Simulation summary

Ru(EtCp)2 adsorbed on chlorinated rutile TiO2(110), with 2.6 terminal Cl and 2.6 bridging Cl per nm² (coverage 0.87 per nm², intact) was studied in r2SCAN+rVV10 (remark: the gap nearly closes, so it's sensitive to the cell and method), where its d_min(H_ads···Ti_surf), nonbonded equals 2.71 angstrom and its largest-magnitude change in Ru-C bond length on adsorption (signed) equals 0.040 angstrom.
the 2nd TS of Si-O scission in SiO2 wet etching (etchant H3PO4, water solvent, cluster model Si(OH)2F-OSiH3) (6 further explicit waters, etchant at 1 mol/L, associative path; at this point: H transfer) was studied in ωB97M-V/SMD//B3LYP-D4, where its WBI(Si–O_leaving) equals 0.43, its IAO charge on the central Si atom equals 1.91 e and its IAO atomic charge on the departing O atom equals -0.93 e.
Interstitial H diffusion in Ti5Si3 (space group No. 193) (at the highest-energy saddle point for 3D diffusion, H coordinated by 2 Si and 4 Ti) was studied in r2SCAN (remark: rough, from a coarse k-mesh), where its Ω_rel equals 1.9 Å3.
Within r2SCAN+rVV10, the band of the Si-O stretch of OH bonded to Si (mixed with the bend of OH bonded to Si; motion of the slab's own bonds; the higher in wavenumber of 2 such; one mode per cell) at the reacting site after the step O-SiMe3* + MoO2Cl2 → O-MoO2Cl* + SiMe3Cl (earlier: SiMe3(NMe2) binds at O-H and loses NMe2 as HNMe2) on OH-terminated α-cristobalite SiO2(101) with 4.9 single Si-OH groups per nm² (simulation cell of 1.6 nm²) (remark: not checked against measurements; the product may have lower forms) is found to have a per-cell infrared absorption intensity for light polarized normal to the surface of 0.0 km/mol.
Within r2SCAN+rVV10, the reaction Si-N + HBr → Si-Br + H-N of one molecule with one Si-N bond in Si-rich a-SiN:H with 13 at.% H (Si52N56H16 model) (after reaction, 1.75 Å bond chosen as representative, attacked site SiH_1N_3, leaving N bound to 3 Si at 108° and 133° to the reacting bond) (remark: the glass is a bond-switching model) is found to have an atoms-in-molecules (AIM) charge on the Si undergoing attack of 2.90 e, a q_Bader(leaving N) of -1.97 e, a Bader charge q of the Br from the incoming molecule of -0.70 e and a net atomic charge of the transferred H from Bader analysis of 0.43 e.
Within a mean-field microkinetic model on r2SCAN+rVV10//rev-vdW-DF2 (worse than guessing on published processes), cobalt thermal ALD on the Co(0001) surface by alternating CoH(PF3)4 and CH3CH(CH3)OH pulses (doses: 10 Pa for 2 s then 100 Pa for 10 s, with 5 s purges) (remark: this model missed its lab check; saturation is unsure, as dense layers rebuild the surface; no growth of Co, with solid Co2P favoured; that may be false, as this functional puts deposition too far uphill; not yet steady) is found to have a net GPC (Co, 100 °C) of 0.013 atoms/nm² and a net GPC (Co, 200 °C) of 0.096 atoms/nm².
Within PBEsol on HSE06 geometries, Sr on Hf's site next to W on Hf's site in monoclinic HfO2 (space group P21/c) (charge -2, spin 1, about C1 symmetry, nucleus: O with 1 W at 1.97 Å, 1 Hf at 2.00 Å and 1 Sr at 2.43 Å, 1.97 Å from the atom with the most spin) is found to have an isotropic ¹⁷O HFCC of 2.05 MHz, an axial component of the ¹⁷O hyperfine tensor, (A∥ − A_iso)/2 of -2.64 MHz, an electric quadrupole interaction constant eQV_zz/h of O-17 of -2.60 MHz and a Voronoi spin population of the atom of 0.076 electrons.
A H interstitial neighboring an Al-for-Ti substitution in tetragonal SrTiO3 (charge 0, C1 but nearly Cs symmetry, local vibrational mode: the 2nd highest of 3, a bend or wag of H across its bond to O) was studied in RPBE at r2SCAN's lattice (remark: the perfect host has unstable modes in r2SCAN), where its harmonic vibrational frequency equals 967 cm^-1.
Within PBEsol on r2SCAN geometries, Os diffusion by exchange with a vacancy in VN (space group No. 187) (at a V lattice site with a paired V vacancy, rich limits bounded by the pure elements or by spontaneously forming vacancies, no competing compounds included) (remark: the same calculation in r2SCAN missed its lab check; diffusion in real samples may be far faster) is found to have an activation energy of diffusion with equilibrium vacancies, V-rich of 7.34 eV and an activation energy of diffusion with equilibrium vacancies, N-rich of 4.58 eV.
Within r2SCAN on r2SCAN+rVV10 geometries, a Ta atom (bonded to 5 Cl, and to N of the surface) of intact adsorbed TaCl5 on bare β-Si3N4(0001) (coverage 0.67 per nm²) (remark: the surface is metastable, as it has a lower form; partly dissociated, with a bond stretched by over 18%) is found to have a ground-state QTAIM charge of Ta of 2.48 e.
Within RPBE//rev-vdW-DF2, the Ru(C6H6)_ads → Ru_ads + C6H6_ads step on the Al/Ru-terminated RuAl(110) surface (remark: this method puts whole depositions too far uphill) is found to have a surface reaction energy ΔE, each adsorbate in its own cell of 1.08 eV.
Si3H8* dissociation to SiH3SiHSiH3* and H* on the Ni/Si-terminated NiSi(111) surface at a preadsorbed CO coverage of 8.6 nm⁻² (A = 1.16 nm²) was studied in harmonic transition-state theory on RPBE//rev-vdW-DF2 (remark: the surface itself rearranges; the layer rearranges into a higher form than its reference, and a lower one may exist; the barrier may be too high, as the path starts above the reactants' lowest state), where its lg(k_rev/s⁻¹) at 300 °C, site-normalised, unit coverages equals -3.5.